r²SCAN+rVV10 predicts that amorphous Hf₁₆.₄W₈.₉Ba₇.₆O₆₇.₁ (remark: a learned potential made the glass) has a vibrational specific heat (harmonic, T = 500 K) of 0.332 J/g·K and a vibrational specific heat (harmonic, T = 600 K) of 0.343 J/g·K.
r²SCAN+rVV10 gives amorphous GeAsSbSe (atomic ratio Ge:As:Sb:Se = 6:6:13:75) (remark: a learned potential made the glass) a vibrational specific heat (harmonic, T = 500 K) of 0.292 J/g·K and a vibrational specific heat (harmonic, T = 600 K) of 0.294 J/g·K.
r²SCAN predicts that amorphous Fe49Co20Al16B15 (remark: a learned potential made the glass) has a vibrational specific heat (harmonic, T = 500 K) of 0.526 J/g·K and a vibrational specific heat (harmonic, T = 600 K) of 0.535 J/g·K.
r²SCAN+rVV10 predicts that amorphous Zr70Si30 oxide (remark: a learned potential made the glass) has a vibrational specific heat (harmonic, T = 100 K) of 0.192 J/g·K, a vibrational specific heat (harmonic, T = 150 K) of 0.302 J/g·K, a vibrational specific heat (harmonic, T = 200 K) of 0.389 J/g·K, a vibrational specific heat (harmonic, T = 250 K) of 0.456 J/g·K, a vibrational specific heat (harmonic, T = 300 K) of 0.506 J/g·K and a vibrational specific heat (harmonic, T = 400 K) of 0.575 J/g·K.
r²SCAN+rVV10 gives amorphous In50Ge30Si20 oxide (remark: a learned potential made the glass) a vibrational specific heat (harmonic, T = 500 K) of 0.526 J/g·K and a vibrational specific heat (harmonic, T = 600 K) of 0.547 J/g·K.
r²SCAN+rVV10 gives amorphous In₃₁.₂Ga₈.₈O₆₀ (remark: a learned potential made the glass) a vibrational specific heat (harmonic, T = 100 K) of 0.171 J/g·K, a vibrational specific heat (harmonic, T = 150 K) of 0.248 J/g·K, a vibrational specific heat (harmonic, T = 200 K) of 0.307 J/g·K, a vibrational specific heat (harmonic, T = 250 K) of 0.350 J/g·K, a vibrational specific heat (harmonic, T = 300 K) of 0.380 J/g·K and a vibrational specific heat (harmonic, T = 400 K) of 0.418 J/g·K.
r²SCAN+rVV10 gives amorphous Al₁₈.₉Si₁₄.₈Mg₄.₂O₆₂.₁ (remark: a learned potential made the glass) a vibrational specific heat (harmonic, T = 100 K) of 0.251 J/g·K, a vibrational specific heat (harmonic, T = 150 K) of 0.418 J/g·K, a vibrational specific heat (harmonic, T = 200 K) of 0.561 J/g·K, a vibrational specific heat (harmonic, T = 250 K) of 0.679 J/g·K, a vibrational specific heat (harmonic, T = 300 K) of 0.775 J/g·K and a vibrational specific heat (harmonic, T = 400 K) of 0.913 J/g·K.
r²SCAN+rVV10 gives amorphous Sn8Se92 (remark: a learned potential made the glass) a vibrational specific heat (harmonic, T = 100 K) of 0.222 J/g·K, a vibrational specific heat (harmonic, T = 150 K) of 0.259 J/g·K, a vibrational specific heat (harmonic, T = 200 K) of 0.276 J/g·K, a vibrational specific heat (harmonic, T = 250 K) of 0.285 J/g·K, a vibrational specific heat (harmonic, T = 300 K) of 0.290 J/g·K and a vibrational specific heat (harmonic, T = 400 K) of 0.296 J/g·K.